Simulation summary

## CuSbSe (space group Pmn2_1)
LDA results
density of states within about 0.2 eV of the Fermi level: 0.332 states/eV per atom